CrLi4O5 in F-43m, no. 216 was studied in r2SCAN+U, where its heat of formation equals -2.02 eV per atom.
Br7Nb3Se in P3m1, no. 156 was studied in DFT-r2SCAN, where its heat of formation equals -1.16 eV per atom.
Within r2SCAN+rVV10, BiHfKS4 in Cm, no. 8 is found to have a heat of formation of -1.30 eV per atom.
Within DFT-r2SCAN, Ba2BeF6 in C2/c is found to have a heat of formation of -4.00 eV per atom.